DFT results

HSE06 predicts that FGeNSnSr6 (space group No. 216) (remark: without LO-TO splitting) has a top zone-centre optical mode of 392 1/cm.